DFT results

According to HSE06, Mg6Zn3CdO10 (space group Pm) (remark: doubtful: it includes the strain energy of another functional's geometry) has a mixing enthalpy with respect to R3̄m Mg₃Zn₂O₅ and R3̄m Mg₃Cd₂O₅ of 14.57 meV atom⁻¹.